First-principles data

| compound | space group | functional | electron DOS mass m_de [m_0] | effective density of states in the conduction band at room temperature [per cm³] | E_CB2 − E_CB1 [eV] | valence-band hole effective mass [m_0] | m*_DOS,h [m_0] | VB effective density of states at room temperature [per cm³] |
|---|---|---|---|---|---|---|---|---|
| Sr3TiNb4O15 | Pc | r2SCAN meta-GGA | 1.8 | 5.9e+19 | 0.00 | 3.9 | 6.6 | 4.3e+20 |
| SrY2S4 | Fd-3m | r2SCAN+rVV10 | 0.90 | 2.1e+19 | 0.00 | 1.6 | 7.3 | 5e+20 |
| C10H11F4N3O6 | C2, #5 | r2SCAN+rVV10 | 10 | 8.1e+20 | 0.03 | 12 | 9.0 | 6.7e+20 |
| C10H8FeN4O2 | P-1, #2 | r2SCAN+rVV10 | 7.5 | 5.1e+20 | 0.01 | 40 | 18 | 1.9e+21 |
| Fr2SnAs2S6 | P-3m1, #164 | r2SCAN+rVV10 | 0.61 | 1.2e+19 | 1.49 | 0.92 | 1.6 | 4.9e+19 |
| C-type lutetia | - | r2SCAN meta-GGA | 0.44 | 7.4e+18 | 0.92 | 3.7 | 6.6 | 4.3e+20 |
| C7H14Br2O3 | Pmn21, #31 | r2SCAN+rVV10 | 4.3 | 2.3e+20 | 0.00 | 2.2 | 7.7 | 5.3e+20 |
| LaCuPCl | R-3m, #166 | r2SCAN+rVV10 | 1.8 | 6e+19 | 0.67 | 3.6 | 5.5 | 3.2e+20 |